Simulation summary

Crystal & Space group & System & Functional & Remark & Result \\
\hline
Ba₂Mg₁₇ & R3̄m & strontium at the barium position, sublattice concentration 1/4 & DFT-LDA & doubtful: it includes the strain energy of another functional's geometry & substitution energy 0.20 eV \\
FePd₅ (010) surface & Cmmm & film 17.2 angstroms in thickness & MEAM (force field) & - & surface energy 1.78 J/m2 \\
TaNbWRu & F4̄3m & - & r2SCAN+SOC & doubtful & density of states within about 0.2 eV of the Fermi level 0.386 states/eV per atom \\
CoAg₃Ti₂Al₂ & C222 & - & HSE & doubtful: it includes the strain energy of another functional's geometry & energy of formation 0.09 eV/atom \\
Au₃Cu & Pmmn & - & r2SCAN+SOC & - & density of states within about 0.2 eV of the Fermi level 0.297 states/eV per atom \\
LaBi₃ & I4/mmm & - & HSE & - & theoretical band gap 0.00 eV \\
Ca₅Ag₄Zn (101) surface & P4/mmm & film 3.6 angstroms in thickness & BEEF-vdW & doubtful: it includes the strain energy of another functional's geometry & surface energy 0.74 J/m2 \\
ScNiAl₄ & P2₁/m & - & SG4 & - & density of states within about 0.4 eV of the Fermi level 0.330 states/eV per atom \\
RbMgAgTe₂ (100) surface & I4̄m2 & film 9.0 angstroms in thickness & SOGGA & doubtful: the cells may differ in a second way, such as a distortion that only some of them made, so their differences needn't come from the stated change & surface energy 0.39 J/m2 \\
Fe₃Co₄Ni₅ & P4̄m2 & neutral cobalt-on-nickel antisite defect (site 3 of 3), 48-atom simulation cell & BEEF-vdW & - & density of states within about 0.4 eV of the Fermi level 0.851 states/eV per atom; spin polarisation near the Fermi level -52.11 %; net spin moment of the cell 70.35 μB; largest spin moment on one atom 2.706 μB \\
Sc₂TiGa₉ & P4/mmm & neutral titanium-on-gallium antisite defect (site 3 of 4), 24-atom simulation cell & GGA-PBEsol & - & density of states within about 0.4 eV of the Fermi level 0.500 states/eV per atom \\
Nb₆WCN₆ & Cm & phosphorus at the nitrogen position (site 3 of 6), sublattice concentration 1/12 & BEEF-vdW & doubtful: it includes the strain energy of another functional's geometry & substitution energy 2.27 eV \\